{"formula": "Sr3CaZn2", "sg": "P4mm", "case": "(110) surface, 5.4 Å film", "xc": "r2SCAN", "average nearest-neighbor distance [Å]": 3.118, "slab thickness d between the centres of the outermost atoms [Å]": 2.991, "smallest interatomic separation [Å]": 2.972}
{"formula": "LaFeSi₂", "sg": "Cmcm", "case": "(0 0 1) surface plane, 10.0 Å film", "xc": "PBEsol", "average nearest-neighbor distance [Å]": 2.457, "slab thickness d between the centres of the outermost atoms [Å]": 8.250, "smallest interatomic separation [Å]": 2.218}
{"formula": "elpasolite Rb₂NaCrF₆", "case": "(1 1 0) surface plane, 5.9 Å film", "xc": "HSE06", "average nearest-neighbor distance [Å]": 2.101, "slab thickness d between the centres of the outermost atoms [Å]": 5.267, "smallest interatomic separation [Å]": 1.859}
{"formula": "TaSnSe2", "sg": "P-6m2", "case": "(11-20) surface, 10.2 Å film", "xc": "r2SCAN", "average nearest-neighbor distance [Å]": 2.646, "slab thickness d between the centres of the outermost atoms [Å]": 9.056, "smallest interatomic separation [Å]": 2.447}